SnO2, P substituting for O in a sheet, 7.14% P; GGA-PBEsol; net spin moment of the cell 1 μB; largest spin moment on one atom 0.295 μB
BiBa₂SbO₄Cl₂ (space group Amm2), neutral Cl vacancy (21-fold site), cell size N_atoms = 30; PBEsol+D3 (remark: doubtful: the moment doesn't fit the electron count, so bands are partly filled on this k-mesh); net spin moment of the cell 0.719 μB; largest spin moment on one atom 0.080 μB
Cd5ZnO6 (space group P-3m1), neutral O vacancy (site 3 of 3), 36-atom cell; LDA (remark: doubtful); net spin moment of the cell 0.100 μB; largest spin moment on one atom 0.008 μB
HfGe₂SiO₈ (space group Cmmm), O-site N (next to 2 Ge and 1 Hf), N doping level: 6.25%; GGA-PBEsol; net spin moment of the cell 1 μB